First-principles data

formula  symmetry  system  functional  remark  surface energy γ [J m-2]
Pt4CuGa(100) surface  C2/m, monoclinic  16.5 Å thin film  DFT-PBEsol  -  1.98
Na5HCl4(11-20) surface  R-3m, rhombohedral  7.8 Å thin film  DFT-HSE06  -  0.31
PbSO3 (lead sulfite)  P21/m, monoclinic  (010) slab, 5.3 Å thin film  MACE-MPA-0 (machine-learned potential)  -  0.23
CuPtSb  Cmce  (001) surface, 12.9 Å film  r²SCAN+D3(BJ)  doubtful: it includes the strain energy of another functional's geometry  1.70
HgZnS2  Cm  (010) surface, 7.9 Å film  MACE-MPA-0 (machine-learned potential)  -  0.24
RbKSe5(010) surface  Cm, monoclinic  21.0 Å thin film  DFT-HSE06  -  0.19
PtTe5(100) surface  Cmmm, orthorhombic  6.2 Å thin film  r²SCAN+SOC  doubtful: it includes the strain energy of another functional's geometry  0.55
Cs2PaF7(001) surface  C2/c, monoclinic  3.5 Å thin film  r²SCAN+SOC  doubtful: it includes the strain energy of another functional's geometry  0.19